Simulation summary

With HSE06 on r2SCAN geometries, we obtain for an O atom (bonded to 3 In and 1 Zn; 3.96 Å from the defect) at interstitial H (charge -1; as a hydroxyl; nearest metals Zn at 2.4 Å, Zn at 2.5 Å, In at 2.7 Å, In at 2.8 Å and In at 3.0 Å) in amorphous InZnO_x (In/Zn = 2/1) (remark: such values missed their lab check; a learned potential made the glass; metals trap two of the electrons, and in HSE06 such forms are almost never as stable as charge +1; includes a lasting rearrangement of the glass; the sign means little, as η is near 1) a quadrupole coupling C_Q of ¹⁷O of -3.62 MHz.
Calculations on the band of the antisymmetric deformation of CH3 bonded to Si (6 modes per cell) at the reacting site after the step O-H* + SiMe3(NMe2) → O-SiMe3* + HNMe2 on β-Si3N4(0001) with 6.0 OH and 6.0 NH per nm² (1.5 nm² cell) with rev-vdW-DF2 (remark: such values missed their lab check in r2SCAN+rVV10; the product may have lower forms) yield a harmonic wavenumber (intensity-weighted mean) of 1416 cm-1.
Calculations on the band of the rock of CH2 bonded to C and three Ru (one mode per cell) at the reacting site before the step Et* → CH2=CH2* + H* (earlier: Et is adsorbed alone) on bare Ru(0001) (1.0 nm² cell) with r2SCAN+rVV10 (remark: such values missed their lab check in r2SCAN+rVV10) yield a harmonic wavenumber of 616 cm-1 and a harmonic wavenumber with D in place of H of 462 cm-1.
Calculations on Ni substituting for Al ($\mathrm{Ni_{Al}}$) in w-aluminum nitride (charge +1, spin 1, about C3v symmetry, nucleus: N with 4 Al at 1.89 to 1.90 Å, 4.76 Å from the atom with the most spin, mean of 3 alike) with PBEsol on HSE06 geometries (remark: may be spin-contaminated) yield an isotropic ¹⁴N hyperfine coupling a of 0.06 MHz, an axial ¹⁴N hyperfine coupling b (A∥ = a + 2b) of -0.14 MHz, a quadrupole coupling eQVzz/h of ¹⁴N of 0.38 MHz and a net spin on the atom (in its Voronoi cell) of -0.007 electrons.
With r2SCAN on r2SCAN+rVV10 geometries, we obtain for an N atom (in C8H26HfN4; bonded to H, 2 C and Hf; donating an H bond to O; one of 2 alike) of reacted Hf(NMe2)4 (turned into C8H26HfN4 (with H2 from the slab, on O)) on amorphous Ta2O5 with 4.7 OH per nm² (coverage 0.79 per nm²) (remark: one small patch, and a learned potential made the glass; the surface is metastable, as it has a lower form; other products may be lower) a Bader charge of N (ground state) of -1.24 e, a Bader charge of N (with the core hole, counting its charge) of -1.22 e, an adsorbate's gain of Bader electrons with the core hole (which overstates the charge transfer) of 0.10 and a range of the initial-state N 1s shifts over the like atoms (highest less lowest) of 0.24 eV.
With r2SCAN+rVV10, we obtain for single Mg atom on free-standing monolayer 1H-MoSe$_2$ with one Se of the top layer substituted by O (remark: not checked against measurements) a barrier to pass through the sheet from where it lands (from above) of 3.82 eV and a barrier to pass through the sheet from where it lands (from below) of 3.03 eV.
With HSE06, we obtain for Mo on In's site in bixbyite In2O3 [Ia-3] (charge +2, spin 1/2, on the In site with 6 O at a mean 2.19 Å, about C2 symmetry, nucleus: In with 6 O at 2.10 to 2.30 Å, 3.87 Å from the atom with the most spin, mean of 2 alike) (remark: the isotropic part lacks core polarization) a principal ¹¹⁵In hyperfine value (smallest in size) of 19.0 MHz, a principal ¹¹⁵In hyperfine value (middle in size) of 19.2 MHz and a principal ¹¹⁵In hyperfine value (largest in size) of 21.6 MHz.
Calculations on the open step edge parallel to [11-2] between (111) terraces of cubic nickel (Ni) [#225] (unreconstructed, one layer high) with r2SCAN+rVV10 on rescaled PBEsol geometries (remark: this method missed its lab check) yield a ratio of step energies (this one's per length to that of the B step (close-packed, with a triangular microfacet)) of 1.23 and a step formation energy per length (extrapolated to an isolated step from terraces 4.9 to 12.2 Å wide) of 207.2 meV/Å.
With PBEsol, we obtain for magnesium diffusing along a symmetric Σ3 (111)[1-10] tilt boundary in FCC copper (remark: the same calculation in r2SCAN missed its lab check) a migration barrier of the pair of substitutional Mg and a vacancy on Cu sites (along [1-10]) of 0.77 eV and a migration barrier of the pair of substitutional Mg and a vacancy on Cu sites (along [11-2]) of 0.77 eV.
With harmonic transition-state theory on RPBE//rev-vdW-DF2, we obtain for the reaction Al(C2H5)(EtCp)* → Al(EtCp)* + C2H5* on Al/Ru-terminated RuAl(110) a log10 of the backward rate constant in s⁻¹ (300 °C, per site at unit coverages) of 2.5.
Calculations on an O atom (bonded to C and Ti, and to Al of the surface; one of 3 alike) of intact adsorbed Ti(OMe)4 on clean α-Al$_2$O$_3$(0001) (coverage 0.73 per nm²) with PBEsol ΔSCF on r2SCAN+rVV10 geometries (remark: its lab check passed, but had no case like this) yield a core-level O 1s binding energy (from the vacuum level of the adsorbate-free surface, calibrated to one measured line) of 537.58 eV and a core-level O 1s binding-energy shift (relative to the substrate's own line) of 2.12 eV.
Calculations on a substitutional Ni dopant ($\mathrm{Ni_{C}}$) in cubic diamond (carbon) (charge +2, no free-carrier scattering) with HSE06 (partly with r2SCAN force constants) + T-matrix and Boltzmann transport (remark: the same calculation in r2SCAN missed its lab check on dopants that give free carriers; from a small supercell, whose images affect the defect strongly) yield a threshold defect concentration (lowering the lattice thermal conductivity at 300 K by 10%) of 1.6e+18 cm⁻³ and a threshold defect concentration (lowering the lattice thermal conductivity at 300 K by 50%) of 2.4e+19 cm⁻³.
With r2SCAN + harmonic transition-state theory, we obtain for a Si₂Ge≡Si• centre near the HfO$_2$/SiO$_2$/Si$_{0.75}$Ge$_{0.25}$(001) interface, Si$_{0.75}$Ge$_{0.25}$ pseudomorphically strained to Si (0.4 Å into the Si0.75Ge0.25 from interface 1, the upper (001) face of Si0.75Ge0.25 against SiO2, total charge 0, reaction: Si-H + H′2 → Si-H′ + HH′) (remark: one path at one site in one model; more than one step, with one saddle converged; only H's modes are counted; no tunnelling; the same calculation in HSE06 missed its lab check) a kinetic isotope effect on the forward rate, hydrogen over deuterium (at 125 °C) of 3.6, a kinetic isotope effect on the forward rate, hydrogen over deuterium (at 400 °C) of 2.6, a kinetic isotope effect on the reverse rate, hydrogen over deuterium (at 125 °C) of 3.3 and a kinetic isotope effect on the reverse rate, hydrogen over deuterium (at 400 °C) of 2.5.
With r²SCAN, we obtain for an O atom (bonded to 2 In and 1 Ga; 2.95 Å from the defect) at interstitial H (charge +1; as a hydroxyl; nearest metals In at 2.6 Å, Ga at 2.6 Å, In at 2.7 Å, In at 2.8 Å and In at 3.5 Å) in amorphous InGaO_x (In/Ga = 2/1) (remark: not checked against measurements; a learned potential made the glass; without the cell's charged background, about 0.2 eV higher per unit of positive charge; with the core hole its sign may differ) an initial-state O 1s binding-energy shift (relative to its element's mean in the defect-free film) of -0.01 eV and an initial-state O 1s binding-energy shift (relative to the same atom without the defect) of 0.06 eV.
Calculations on the ligand transfer F* + BCl3 → Cl* + BFCl2, which hands Cl to a top Ca atom (originally bonded to 7 F) on CaF$_2$(111) (1.52 nm² cell) with r2SCAN+rVV10 (remark: this method missed its lab check on barriers; a lower path may exist; a more strongly bound state lies off this path; the saddle may be that of another motion) yield an overall barrier (largest rise from any state to a later one, desorption included) of 0.56 eV.
Calculations on AlClF$_2$ on Al-terminated Ni$_2$Al$_3$(10-11) with r2SCAN+rVV10//rev-vdW-DF2 (remark: the same calculation in rev-vdW-DF2 missed its lab check on binding energies) yield a harmonic free energy of adsorption at 10 Pa (200 °C) of -1.50 eV, a harmonic free energy of adsorption at 10 Pa (300 °C) of -1.24 eV and a harmonic free energy of adsorption at 10 Pa (400 °C) of -0.98 eV.